Calculated properties

When Os$_3$As$_2$ (P-3m1) is calculated with DFT-r2SCAN (remark: without LO-TO splitting), the ω$_{max}$(Γ) is 277 cm^-1.